First-principles data

Crystal	System	Functional	Remark	Result
Si(100)-(2×1):H with one H on each dimer atom	etch step (*Ge)(*Si)(*SiH)SiH + HCl(g) → (*Si)(*SiH)SiHCl + *GeH (HCl breaking the Si-Ge back bond; Ge in place of one of the site's Si neighbours), 1.18 nm^2 surface supercell	transition-state theory on r2SCAN+rVV10	this method missed its lab check on barriers; a lower path may exist	log10 of the rate of crossing the barrier in s⁻¹ (from the gas at 1 Torr, per free site, 25 °C) -16.7; log10 of the rate of crossing the barrier in s⁻¹ (from the gas at 1 Torr, per free site, 250 °C) -8.2; log10 of the rate of crossing the barrier in s⁻¹ (from the gas at 1 Torr, per free site, 600 °C) -3.5; log10 of the rate constant of crossing the barrier in s⁻¹ (from the adsorbed state, 25 °C) -10.0; log10 of the rate constant of crossing the barrier in s⁻¹ (from the adsorbed state, 250 °C) -0.6
amorphous SiO2 surface with 4.1 OH nm⁻²	etch step (*O)2Si(OH)2 + HF(g) → (*O)2SiF(OH) + H2O(g) (HF replacing OH), initial d(Si–O) = 1.60, 1.63, 1.64, 1.64 Å at one Si site, 1.45 nm² supercell	transition-state theory on r2SCAN+rVV10	this method missed its lab check on barriers; one patch of a glass that a learned potential made; one site of one small amorphous model; the surface is metastable, as it has a lower form	log10 of the rate of crossing the barrier in s⁻¹ (from the gas at 1 Torr, per free site, 250 °C) 0.1; log10 of the rate of crossing the barrier in s⁻¹ (from the gas at 1 Torr, per free site, 600 °C) 1.0; log10 of the rate constant of crossing the barrier in s⁻¹ (from the adsorbed state, 25 °C) -1.4; log10 of the rate constant of crossing the barrier in s⁻¹ (from the adsorbed state, 250 °C) 4.2; log10 of the rate constant of crossing the barrier in s⁻¹ (from the adsorbed state, 600 °C) 7.2